Computed values

CsIBr₂ (space group R3̄m) by HSE06 hybrid DFT -> volume 42.6 Å³/atom
ScRh2Si2 (space group I4/mmm) by r2SCAN meta-GGA -> volume 15.4 Å³/atom
ZrZn₃ (space group P6₃/mmc) by r2SCAN meta-GGA -> volume 16.0 Å³/atom
ordered Hf₂TiSi₁.₅Ge₀.₅ (space group Amm2) by r2SCAN meta-GGA -> volume 17.3 Å³/atom
ordered Ge₀.₅Si₀.₅O₂ (space group P4̄2₁m) by r2SCAN meta-GGA -> volume 8.5 Å³/atom
Sr₅PbTe₆ (space group P3̄1m) by N12 -> volume 36.7 Å³/atom
KSn₂Se₄ (space group Cm) by DFT (PBEsol) -> volume 32.1 Å³/atom
Cd2Sn2Se3Te (space group P4mm) by SevenNet-l3i5 (machine-learned potential) -> volume 27.3 Å³/atom
LaAuGaAl2 (space group Imm2) by r2SCAN meta-GGA -> volume 20.7 Å³/atom
ZnInPS (space group R3m) by PET-MAD-S 1.6 (machine-learned potential) -> volume 22.9 Å³/atom
ZrSnO₄ (space group I4̄m2) by rigid-ion Morse (force field) (remark: doubtful: it relaxed to a cell whose proportions differ from the given one's by over 8%) -> volume 13.8 Å³/atom
Hf₂ZrNiPd₃As₄ (space group Cm) by HSE06 hybrid DFT -> volume 19.2 Å³/atom
Ga2Al (space group P4/mmm) by DFT (PBEsol) -> volume 17.7 Å³/atom
ordered Al₀.₅In₀.₅B₂NSb₂ (space group Cm) by MACE-MPA-0 (machine-learned potential) -> volume 17.5 Å³/atom
FeC6Sn2N6 (space group P-3) by rVV10 -> volume 15.8 Å³/atom
MgAl₂Se₂Te₂ (space group C2) by HSE06 hybrid DFT -> volume 29.1 Å³/atom